First-principles data

According to r2SCAN+rVV10, the band of the Mo-O stretch of O bonded to Mo and Si (mixed with the Si-O stretch of O bonded to Mo and Si; one mode per cell) at the reacting site before the step O-MoCl4* + AlMe3 → O-MoMeCl3* + AlMe2Cl (earlier: MoCl5 binds at O-H and loses Cl as HCl) on Q³ α-cristobalite SiO₂(101) surface (4.9 SiOH nm⁻²) (supercell cross-section 1.6 nm²) (remark: not checked against measurements) has an infrared intensity (per cell, field normal to the surface) of 370 km/mol.